Calculated properties

With PBEsol ΔSCF on r2SCAN+rVV10 geometries, we obtain for a C atom (bonded to 3 H and C) of intact adsorbed acetic acid on HfO₂(001) (monoclinic, hydroxylated, bridging OH at 7.6 nm⁻²) (adsorbate coverage of 0.95 per nm²) (remark: its lab check passed, but had no case like this; at best metastable, as a reacted form is lower) a binding energy E_b of the carbon 1s level with respect to the vacuum level of the surface without adsorbates (calibrated to one measured line) of 291.08 eV.
With rev-vdW-DF2, we obtain for the band of the symmetric Si-C stretch of CH3 bonded to Si (one mode per cell) at the reacting site before the step SiMe3* → SiMe2* + Me* (earlier: SiMe3(NMe2) dissociates at its bond to NMe2) on adsorbate-free Al(111) (lateral cell size 1.1 nm²) an avg. bond length (stretching bonds) of 1.900 Å.
With ωB97M-V//ωB97X-D3(BJ), we obtain for the gas-phase ligand exchange ZrHF3 + AlH3 → ZrH2F2 + AlH2F (remark: not checked against measurements) a ΔH_r(T = 298 K) of 42.8 kJ/mol, a reaction Gibbs energy Δ_rG at 100 °C and 1 bar of 37.4 kJ/mol, a reaction Gibbs energy Δ_rG at 200 °C and 1 bar of 35.9 kJ/mol, a reaction Gibbs energy Δ_rG at 300 °C and 1 bar of 34.4 kJ/mol and a reaction Gibbs energy Δ_rG at 400 °C and 1 bar of 32.9 kJ/mol.
With r2SCAN+rVV10, we obtain for zinc blende AlN with Sr on 4.17% of the cation sites and Ti on 4.17% of the cation sites (stress-free, one quasi-random Al44Sr2Ti2N48 cell) (remark: not checked against measurements) a ΔE relative to wurtzite of 71.1 meV per formula unit.
With rev-vdW-DF2, we obtain for the reaction Ni(CH2CHCH2)(Cp)* → Ni(Cp)* + CH2CHCH2* on Ni-terminated δ-Ni2Si(100) (axes b < a < c) precovered with 3.8 Cl per nm² (1.05 nm² cell) (remark: this method missed its lab check on clean surfaces' barriers; the layer rearranges into a higher form than its reference, and a lower one may exist; the barrier may be too high, as the path starts above the reactants' lowest state) an activation barrier relative to the adsorbed reactant of 0.53 eV.
Calculations on the Si–N bond-breaking reaction between HF and SiF₃-N(SiH₃)₂ (silicon nitride in the cluster approximation) under aqueous conditions (6 extra explicit H2O, [etchant] = 1 M, associative pathway) with LC-ωPBE-D3(BJ)/SMD//B3LYP-D4 (remark: this method missed its lab check; ωB97M-V's Si-N barriers are far below those from measured etch rates) yield a Δ‡G at 25 °C (greatest increase from the reactants or any preceding local minimum) of 33.8 kJ/mol and a log10 of the Eyring rate constant per bond (s⁻¹) at 25 °C and 1 M etchant of 6.9.
With HSE06 at r2SCAN's lattice, we obtain for the Si–Sr complex (Si(La)–Sr(La)) in hexagonal La₂O₃ (space group No. 164) (charge 0, C1 but nearly Cs symmetry, local vibrational mode: the 2nd highest of 4) (remark: its lab check passed, but had no case like this) a ν_harm of 862 cm-1.
Calculations on one impact of a neutral 15 eV Ar atom on rearranged form of bare β-Si3N4(0001) (incident along the normal, on a line that passes 1.78 Å from N 0.8 Å below the top and 0.46 Å from Si 1.9 Å below the top, slab at 0 K, depths below the host's highest atom, negative above it) with r2SCAN molecular dynamics (remark: one trajectory, not a mean) yield a ΔE_pot(t = 1.3 fs) of -0.03 eV, a ΔE_pot(t = 8.9 fs) of 0.10 eV, a ΔE_pot(t = 16.7 fs) of 0.94 eV, a ΔE_pot(t = 24.9 fs) of 3.66 eV, a ΔE_pot(t = 35.3 fs) of 9.31 eV and a ΔE_pot(t = 37.8 fs) of 9.62 eV.
With r2SCAN, we obtain for an As-vacancy defect close to the Al₂O₃-on-GaAs(001) interface (GaAs termination: Ga) (depth 1.7 Å in GaAs from interface 1, upper cation-terminated GaAs(001)/Al₂O₃ interface) (remark: one site in one model; shallow levels aren't counted; the defect moves or rebonds away from this site; includes a wider rearrangement of the stack; a lower state of another sort isn't counted) a preferred charge state in the p-type limit (Fermi level at the GaAs VBM) of 1 e and a stable defect charge state at E_F = E_C of GaAs of -3 e.
With r2SCAN+rVV10, we obtain for an O vacancy near the interface of amorphous SiO₂ on monolayer MoS₂ (3.2 Å into the amorphous SiO2 from interface 1, total charge 0, reaction: Si-Si + H2O → Si-OH + H-Si) (remark: one path at one site in one model; an end point may not be fully relaxed; may include a change elsewhere in the stack; not checked against measurements) an apparent activation energy relative to the separated neutral site and gas-phase H₂O of 0.49 eV and an energy change from the isolated neutral site and gaseous H₂O to the final state of -1.97 eV.
Calculations on a Ga atom (bonded to 5 O; 3.24 Å from the defect) at interstitial H (charge +1; as a hydroxyl; nearest metals Ga at 2.4 Å, Ga at 2.5 Å, Ga at 2.5 Å, Ga at 2.6 Å and Ga at 3.0 Å) in non-crystalline Ga₂O₃ with r2SCAN (remark: not checked against measurements; a learned potential made the glass; without the cell's charged background, about 0.2 eV higher per unit of positive charge; with the core hole its sign may differ) yield an initial-state Ga 1s core-level binding energy shift relative to the Ga average in the defect-free film of 0.19 eV and a defect-induced initial-state shift in the Ga 1s binding energy of the same atom of 0.07 eV.
With PBEsol, we obtain for Ir on Mo's site at the ⟨100⟩ edge dislocation in Mo (space group Im-3m) (Burgers vector ⟨100⟩, line along ⟨011⟩, glide plane (011), one defect per 8.9 Å of line) (remark: the same calculation in r2SCAN missed its lab check in other metals) a defect–dislocation binding energy, positive for attraction of 1.41 eV.
Calculations on a Cl atom (bonded to Al; accepting an H bond from N; one of 3 alike) of intact adsorbed AlCl3 on amorphous Si₂N₂O surface with NH₂, OH and NH densities of 1.7, 3.4 and 3.4 nm⁻², respectively (adsorbate coverage of 0.85 per nm²) with r2SCAN+rVV10 (remark: one small patch, and a learned potential made the glass; the surface is metastable, as it has a lower form; a bond of the surface opens) yield a d_Cl-Al of 2.13 Å, a H···acceptor distance of the hydrogen bond accepted from N of 2.57 Å and a vertical distance above the highest heavy atom of the adsorbate-free surface of 2.1 Å.
Calculations on platinum impurity atoms dissolved in ZrB₂ (space group No. 191) (element-rich limits at μ_i = μ_i(pure element) or where a vacancy formation energy reaches zero, other compounds neglected) with RPBE on r2SCAN geometries (remark: the same calculation in r2SCAN missed its lab check; may not be converged with the cell's size; this route is in doubt) yield an equilibrium activation energy Q for diffusion via Zr vacancies in the Zr-rich limit, measured from its lowest-energy site of 12.13 eV and an activation energy for Zr-vacancy-mediated diffusion at equilibrium under B-rich conditions, referenced to the most stable site of 5.94 eV.
Calculations on *RuCl₂(CO)₃ + *Al → *RuCl(CO)₃ + *AlCl on Ru(0001) with harmonic transition-state theory on rev-vdW-DF2 (remark: this method missed its lab check on barriers; a ligand is bound by another atom than usual) yield a log₁₀(k_−1/s⁻¹), reverse step, per site with θ = 1 for each reacting adsorbate, T = 300 °C of 2.3.
With PBEsol on r2SCAN geometries, we obtain for an Ir substitutional on Ta (Ir(Ta)) in TaSi₂ (space group No. 180) (remark: not checked against measurements) a solution energy of Ir relative to bulk Ir and bulk Ta of 1.26 eV.
With PBEsol ΔSCF on r2SCAN+rVV10 geometries, we obtain for a surface O atom (bonded to Zn, and to Si of the adsorbate; accepting an H bond from O; 0.1 Å below the adsorbate-free surface's top heavy atom) beside the adsorbed product of the step O-H* + SiH(NMe2)3 → O-SiH(NMe2)2* + HNMe2 on hydroxylated wurtzite ZnO(10-10) with 3.0 terminal OH, 3.0 bridging OH and 3.0 H₂O per nm² (adsorbate coverage of 0.75 per nm²) (remark: its lab check passed, but had no case like this; the product may have lower forms) a binding energy E_b of the oxygen 1s level with respect to the vacuum level of the surface without adsorbates (calibrated to one measured line) of 535.19 eV and an O 1s core-level shift with respect to the substrate line of 0.14 eV.
With transition-state theory with Eckart tunneling on r2SCAN-D4//ωB97X-D3(BJ), we obtain for the protonolysis channel of the gas-phase SnCl₄ + HN(CH₃)₂ reaction leading to Sn(N(CH₃)₂)Cl₃ + HCl (remark: the same calculation in ωB97M-V missed its lab check on rates) a base-10 logarithm of the limiting high-pressure rate constant k_∞ in cm³ molecule⁻¹ s⁻¹ at 100 °C of -18.6, a base-10 logarithm of the limiting high-pressure rate constant k_∞ in cm³ molecule⁻¹ s⁻¹ at 200 °C of -17.4, a base-10 logarithm of the limiting high-pressure rate constant k_∞ in cm³ molecule⁻¹ s⁻¹ at 300 °C of -16.8 and a base-10 logarithm of the limiting high-pressure rate constant k_∞ in cm³ molecule⁻¹ s⁻¹ at 400 °C of -16.4.
With DD-PBE0 on HSE06 geometries, we obtain for a Bi substitutional on Y (Bi(Y)) in cubic Y₂O₃ (space group No. 206) (charge -3, spin 1/2, on the Y site with 6 O at a mean 2.28 Å, about C1 symmetry, nucleus: O with 3 Y at 2.20 to 2.26 Å and 1 Bi at 2.36 Å, 2.36 Å from the atom with the most spin) (remark: this charge is never the stable one) an isotropic part of the ¹⁷O hyperfine tensor of -16.5 MHz, an anisotropic part b of the ¹⁷O hyperfine interaction (A∥ = a_iso + 2b) of -7.84 MHz, a ¹⁷O quadrupolar coupling constant C_Q of -2.88 MHz and a local spin population from Voronoi analysis of 0.061 electrons.
Calculations on a Ta substitutional on Ga (Ta(Ga)) in zinc-blende GaP (charge q = 0, 2S = 2) with PBEsol (partly with r2SCAN force constants) + T-matrix (remark: not checked against measurements; leaves out scattering by the defect's spin or reorientation; from a small supercell, whose images affect the defect strongly) yield a minimum resonant phonon-scattering frequency, sharp or broad, from the phase shifts δ(ω) of 2.1 THz.
With r2SCAN, we obtain for cation-codoped polar orthorhombic Hf₀.₅Zr₀.₅O₂ containing Y (6.25% of cation sites) and W (3.12% of cation sites) (zero stress, one Zr₁₅Hf₁₄Y₂WO₆₄ special quasirandom structure (SQS)) (remark: not checked against measurements) a mean electronic dielectric constant of 4.89.
With r2SCAN, we obtain for Na_i at the Si-terminated core of the Lomer dislocation in SiC (space group No. 216) (Burgers vector 1/2⟨110⟩, line along ⟨110⟩, glide plane (001), core structure: 5/7 ring, one defect per 12.3 Å of line) (remark: this method missed its lab check in Si; the crystal between the cell's cores is strongly sheared) a segregation energy to the dislocation with E_F at VBM + 0.34 eV, sign chosen so that positive means attraction of 5.06 eV and a segregation energy to the dislocation with E_F at VBM + 1.66 eV, sign chosen so that positive means attraction of 5.06 eV.
With HSE06 on r2SCAN+rVV10 geometries, we obtain for layered hexagonal (held flat) ZnO with Ge on 4.17% of the cation sites and compensating vacancies on 4.17% of the cation sites (stress-free, one quasi-random Zn44Ge2O48 cell) (remark: not checked against measurements) a ΔE relative to wurtzite of 102.7 meV per formula unit.
Calculations on a Ga atom (bonded to 5 O at 1.87 to 1.98 Å) (the higher in coupling of 2 such) in amorphous indium-gallium oxide (1:2 In:Ga) (quenched structure 7, no defects) with r2SCAN with semicore states (remark: such values missed their lab check; a learned potential made the glass) yield a ⁷¹Ga C_Q of 13.5 MHz.